Computed values

PET-OMat-S (machine-learned potential) run on cubic NbRu4Al (F-43m, No. 216) finished: bulk modulus = 231 GPa
SevenNet-l3i5 (machine-learned potential) run on tetragonal Cs2MoBr5I (I4mm, No. 107) finished: bulk modulus = 8 GPa
PET-MAD-S 1.6 (machine-learned potential) run on monoclinic Au8Zn2Mg (C2/m, No. 12), in the unit cell of Au8Zn2Ga finished: bulk modulus = 82 GPa
GFN1-xTB (tight binding) run on cubic NbSe2 (Pa-3, No. 205) finished: bulk modulus = 66 GPa; vs experiment: NbSe2 (P63/mmc): bulk modulus = 41 GPa
SevenNet-l3i5 (machine-learned potential) run on tetragonal ordered FeRh2In0.5Ga0.5 (P4/mmm, No. 123) finished: bulk modulus = 175 GPa
GGA-PBEsol run on Sc3Sn (Pm-3m) finished: bulk modulus = 70 GPa
GGA-PBEsol run on cubic TiRhCoPb (F-43m, No. 216) (remark: not the ground state) finished: bulk modulus = 171 GPa
MACE-MPA-0 (machine-learned potential) run on tetragonal Pd5Cu3 (P4/mmm, No. 123), in the unit cell of Au5Cu3 finished: bulk modulus = 79 GPa
SevenNet-0 (machine-learned potential) run on orthorhombic SrBF5 (Pmn2_1, No. 31) finished: bulk modulus = 47 GPa
GGA-PBEsol run on rhombohedral TaNb2W4Ru (R-3m, No. 166) finished: bulk modulus = 270 GPa
DFT-LDA run on rhombohedral CBrN (R3m, No. 160) finished: bulk modulus = 18 GPa
DFT-LDA run on MgNbRuAl (F-43m) finished: bulk modulus = 174 GPa
MACE-MPA-0 (machine-learned potential) run on rhombohedral InGa2B2Sb5 (R3m, No. 160) finished: bulk modulus = 54 GPa
PET-OMat-S (machine-learned potential) run on tetragonal LaCoGe6 (P4/mmm, No. 123) (remark: doubtful: the cell is unstable against strain in DFT) finished: bulk modulus = 76 GPa
GGA-PBEsol run on trigonal TlMgSbBr6 (P-31c, No. 163) finished: bulk modulus = 17 GPa
PET-MAD-S 1.6+D3(BJ) (machine-learned potential) run on rhombohedral BeZn3S2Se2 (R3m, No. 160) finished: bulk modulus = 73 GPa
PET-OMat-S (machine-learned potential) run on orthorhombic MnPt5Co6 (Cmmm, No. 65) finished: bulk modulus = 175 GPa
SevenNet-0 (machine-learned potential) run on rhombohedral Mo3Co3Cu (R3m, No. 160) finished: bulk modulus = 171 GPa
r²SCAN run on cubic Ba2PtNiS6 (Fm-3m, No. 225) finished: bulk modulus = 78 GPa
GGA-PBEsol run on tetragonal CsLi2Cl3 (P-4m2, No. 115), in the unit cell of CsLi2Br3 finished: bulk modulus = 10 GPa
PET-OMat-S (machine-learned potential) run on Ru4Ni (Immm) finished: bulk modulus = 270 GPa
MACE-MPA-0 (machine-learned potential) run on hexagonal CsCdSb (P6_3mc, No. 186) finished: bulk modulus = 18 GPa
GGA-PBEsol run on rhombohedral V2WCr2 (R-3m, No. 166) finished: bulk modulus = 252 GPa
DFT-LDA run on tetragonal K2Na2PoSe (P4/nmm, No. 129) finished: bulk modulus = 23 GPa